DFT results

Sc2In2AlN5 (space group R3m), -0.8% biaxial strain in the (0001) plane / GGA-PBEsol / harmonic mean of the directional hole effective masses: 0.555 m_0 / energy relative to the unstrained structure: 2.258 meV atom⁻¹ / average in-plane stress (tensile positive): -3.870 GPa
orthorhombic Cs₂MnSe₂ (space group Ibam, no. 72) / GGA-PBEsol (remark: doubtful) / harmonic mean of the directional hole effective masses: 1.338 m_0
Na2Zn2SiSe (space group P4mm) / GGA-PBE (remark: doubtful: the gap is so narrow that the bands may be inverted) / harmonic mean of the directional hole effective masses: 0.229 m_0
monoclinic Ce₃ZrO₈ (space group C2/c, no. 15), biaxially strained by +3.6% in the (010) plane, cell otherwise fixed / GGA-PBEsol (remark: doubtful) / harmonic mean of the directional hole effective masses: 4.862 m_0
cubic Ag₃CuI₄ (space group P4̄3m, no. 215), biaxially strained by +2.4% in the (110) plane, cell otherwise fixed / GFN1-xTB (tight binding) / harmonic mean of the directional hole effective masses: 0.845 m_0 / energy relative to the unstrained structure: 11.17 meV atom⁻¹ / average in-plane stress (tensile positive): 2.087 GPa
monoclinic ordered In₀.₅Ga₁.₅O₃ (space group Cm, no. 8) / PBE+D3(BJ) (remark: doubtful) / harmonic mean of the directional hole effective masses: 2.946 m_0
hexagonal barium calcium tantalate (space group P6₃/mmc, no. 194) / AM05 / harmonic mean of the directional hole effective masses: 2.463 m_0
orthorhombic TlHClF (space group Ima2, no. 46) / GGA-PBEsol / harmonic mean of the directional hole effective masses: 0.956 m_0